Computed values

formula; space group; theory; result
Sc5Ga3; C2/m; DFT-r2SCAN; "3d-projected electron count per Sc site in the occupied bands 1.7; occupied Sc 3d band center relative to the Fermi level -1.16 eV; 4s-projected electron count per Ga site in the occupied bands 1.3; occupied Ga 4s band center relative to the Fermi level -6.18 eV; 4p-projected electron count per Ga site in the occupied bands 2.8; occupied Ga 4p band center relative to the Fermi level -1.66 eV"
ZrIrPtZn; I-4m2; DFT-r2SCAN; "mean Zr Bader volume 11.8 Å^3; mean Ir Bader volume 20.3 Å^3; mean Pt Bader volume 19.9 Å^3; mean Zn Bader volume 11.6 Å^3"
ScZrAs2; I4_1/amd; DFT-r2SCAN; "magnitude of the Zr quadrupole coupling constant 1.32 MHz; highest Zr NQR frequency 0.395 MHz; electric field gradient (EFG) Vzz at arsenic nuclei 0.60 ×10²¹ V/m²; EFG asymmetry parameter η at the As site 0.61; magnitude of the As quadrupole coupling constant 4.54 MHz; highest As NQR frequency 2.41 MHz"
CaPt2Zn5; Immm; DFT-r2SCAN; "width of the photon-energy range with hyperbolic dispersion 0.00 eV; absorptive part ε2 of the interband dielectric function averaged from 800 to 2500 nm 44"